Simulation summary

| compound | symmetry | case | method | remark | effective mass of electrons [m0] |
|---|---|---|---|---|---|
| Te2SeO7 | Pmn21 | - | rVV10 | - | 1.28 |
| Sb₄Te₄SeS₃ | #1 | - | HSE06 | doubtful: this method may have relaxed the cell to another structure than the given one | 0.36 |
| LiMgH₃ | #148 | - | WC | - | 0.50 |
| Sr₂Nb₂O₇ | #12 | - | PBEsol | doubtful | 2.00 |
| Rb₂NiBr₅ | #107 | - | PBEsol | - | 1.32 |
| B₃PAsSb | #8 | - | MS1 | - | 0.30 |
| Cr2Se2ClI | Pmm2 | sheet, 1 layer | rVV10 | doubtful | 0.35 |
| PbCd3Se2Te2 | Amm2 | - | PBEsol | - | 0.26 |
| HfZrTi2S8 | C2/m | sheet, 2 layers | r2SCAN | doubtful | 0.48 |
| SrCaMgPSb | #36 | - | PBEsol | - | 0.29 |
| Li₄YLu₃Pt₄Ge₄ | #215 | - | MGGAC | - | 0.37 |
| InGaSTe | #160 | two-dimensional structure, 1 layer thick | rVV10 | - | 0.16 |